DFT results

Q: What does HISS give for a sheet of ZrBrCl?
A: The electron affinity is 3.76 eV.

Q: What does WC give for the (100) surface of LiAg3Cl4 (space group I-42m) (8.7 Å film)?
A: The electron affinity is 4.96 eV.

Q: What does HSEsol give for a neutral Na vacancy in a sheet of Na2PdCl6 (36-atom cell) (remark: doubtful)?
A: The electron affinity is 8.33 eV.

Task: estimate the LDA result for orthorhombic CoPS(100) surface (space group Pca2₁) (10.7 Å film).
Answer: electron affinity 5.03 eV

Q: What does r²SCAN+D3(BJ) give for a 2D sheet of monoclinic MoWS₄ (space group Pc) (1 layer)?
A: The electron affinity is 4.15 eV.

Task: estimate the HSE06 result for monoclinic SrGeN₂(001) surface (space group P2₁/c) (7.9 Å film).
Answer: electron affinity 1.47 eV

Task: estimate the LDA result for tetragonal Ag₂MgGeO₄(100) surface (space group I-4) (5.0 Å film).
Answer: electron affinity 4.85 eV

Task: estimate the r²SCAN+D3(BJ) result for a 2D sheet of triclinic TaTe₄I (space group P-1) (1 layer).
Answer: electron affinity 4.59 eV